First-principles data

indium monoselenide in #160, atomically thin sheet, 1-layer slab / optB86b-vdW / ionization potential 6.15 eV
Sn2Ge3 in #8, indium on the germanium site (site 6 of 6), 1 in every 18 substituted / r²SCAN (remark: doubtful: it includes the strain energy of another functional's geometry) / substitution energy 0.38 eV
(10-10)-oriented Au5CuSn6 surface in #164, 11.2-Å-thick slab / PET-OMAD-S (machine-learned potential) / surface energy 0.69 J/m²
CdO in F-43m, (110) surface, 9.0 Å film / PBE+D3 (remark: doubtful: it includes the strain energy of another functional's geometry) / surface energy 0.98 J/m² [observed: CdO (Fm-3m): mean surface energy = 0.5 J/m² (rough surface enthalpy from heat of dissolution of powder, heat of solution calorimetry)]
CoFe, (110) film, about 10 Å thick / PBE / density of states within about 0.2 eV of the Fermi level 0.660 states/eV per atom / largest spin moment on one atom 2.885 μB
Ti3VO8 in Pm / PBE+U / largest spin moment on one atom 1.010 μB
(10-10)-oriented NiAs-type vanadium phosphide surface in #194, 10.7-Å-thick slab / PW91 / work function 4.58 eV
Al2SbAs in #115 / PBE+D3 / volume 26.3 Å³ per atom
InGaP2 in Pmn21 / PET-OMat-S+D3(BJ) (machine-learned potential) / formation energy -0.28 eV per atom
InSbSTe2 in #160, atomically thin sheet, 1-layer slab / PBE+D3(BJ) / mean distance to the nearest neighbour 2.846 Å / height between the outermost atoms 6.821 Å / lattice constant a 4.148 Å
Ti2S3Se in P3m1, neutral S-on-Se antisite, 24-atom cell, from the pure elements / LDA / formation energy -0.51 eV
SrPbGe2O6 in #123, neutral interstitial oxygen, pure-element reservoirs, 30-atom supercell / PBEsol / formation energy 2.16 eV